{"formula": "ordered Ba0.5Sr0.5Au", "sg": "#123", "xc": "AM05", "remark": "doubtful", "average Fermi velocity [10⁵ m/s]": 4.638}
{"formula": "ordered Ta0.5Nb0.5Au", "sg": "#123", "case": "constrained to the TaNbPd2 lattice", "xc": "MS0", "remark": "doubtful", "average Fermi velocity [10⁵ m/s]": 4.684}
{"formula": "NiAs-type scandium monotelluride", "xc": "HSE06", "remark": "doubtful", "average Fermi velocity [10⁵ m/s]": 4.700}
{"formula": "SrMgIrGa", "sg": "R3m", "xc": "LDA", "remark": "doubtful", "average Fermi velocity [10⁵ m/s]": 4.525}
{"formula": "VNi3", "sg": "I4/mmm", "case": "on the lattice of TaNi3", "xc": "WC", "average Fermi velocity [10⁵ m/s]": 2.450, "maximum site-projected spin moment [μB]": 0.000}
{"formula": "Ca2AgCd", "sg": "P4/mmm", "xc": "HSE06", "remark": "doubtful", "average Fermi velocity [10⁵ m/s]": 6.645}
{"formula": "RuCaAs", "sg": "#187", "xc": "PBEsol+SOC", "remark": "doubtful", "average Fermi velocity [10⁵ m/s]": 3.376}
{"formula": "YAu2In", "sg": "Fm-3m", "case": "on the lattice of ZrAu2In", "xc": "WC", "remark": "doubtful", "average Fermi velocity [10⁵ m/s]": 8.496}
{"formula": "Li2ZrY", "sg": "#225", "case": "constrained to the YZrZn2 lattice", "xc": "HISS", "remark": "doubtful", "average Fermi velocity [10⁵ m/s]": 3.080}
{"formula": "nickel(III) fluoride", "sg": "#221", "case": "constrained to the TiF3 lattice", "xc": "optB88-vdW", "average Fermi velocity [10⁵ m/s]": 1.618, "degree of spin polarisation around E_F [%]": -76.10}
{"formula": "AuZrGe2", "sg": "#123", "xc": "LDA", "remark": "doubtful", "average Fermi velocity [10⁵ m/s]": 5.968}
{"formula": "alpha-IrV", "sg": "#65", "case": "-1.5% [100] uniaxial strain, lateral dimensions fixed", "xc": "PBEsol", "average Fermi velocity [10⁵ m/s]": 2.821, "strain energy [meV per atom]": 4.308, "uniaxial stress σ (positive in tension) [GPa]": -7.283}
{"formula": "MgScIrPt", "sg": "F-43m", "xc": "PBEsol", "average Fermi velocity [10⁵ m/s]": 4.504, "modulus of rigidity (Hill average) [GPa]": 33.38, "E_Hill [GPa]": 93.57, "C11 [GPa]": 164.3, "C12 [GPa]": 155.2, "C44 [GPa]": 90.59}
{"formula": "InLa2Si", "sg": "#123", "case": "constrained to the La2InGa lattice", "xc": "r2SCAN", "remark": "doubtful", "average Fermi velocity [10⁵ m/s]": 3.401}
{"formula": "AlPt3", "sg": "#187", "case": "constrained to the Au3Al lattice", "xc": "r2SCAN", "remark": "doubtful", "average Fermi velocity [10⁵ m/s]": 5.978}
{"formula": "L10 MgIn", "xc": "PBEsol", "remark": "doubtful", "average Fermi velocity [10⁵ m/s]": 12.74}
{"formula": "NiMo", "sg": "#51", "xc": "r2SCAN", "remark": "doubtful", "average Fermi velocity [10⁵ m/s]": 3.371}
{"formula": "SnAuCa2", "sg": "#123", "xc": "HSE06", "remark": "doubtful", "average Fermi velocity [10⁵ m/s]": 7.109}
{"formula": "CuAuBa2", "sg": "#123", "xc": "LDA", "remark": "doubtful", "average Fermi velocity [10⁵ m/s]": 4.197}
{"formula": "InCu2Au", "sg": "#123", "xc": "LDA", "remark": "doubtful", "average Fermi velocity [10⁵ m/s]": 11.23}
{"formula": "Ti", "sg": "P6/mmm", "case": "+1.2% uniaxial strain along [1-100]", "xc": "vdW-DF-cx", "average Fermi velocity [10⁵ m/s]": 2.143}
{"formula": "BaGeSb", "sg": "P-6m2", "case": "on the lattice of BaGeAs", "xc": "r2SCAN", "remark": "doubtful", "average Fermi velocity [10⁵ m/s]": 7.253}
{"formula": "RuY2Te", "sg": "#166", "xc": "r2SCAN", "remark": "doubtful", "average Fermi velocity [10⁵ m/s]": 2.337}
{"formula": "AgAuSn2", "sg": "P4/mmm", "xc": "WC", "remark": "doubtful", "average Fermi velocity [10⁵ m/s]": 8.689}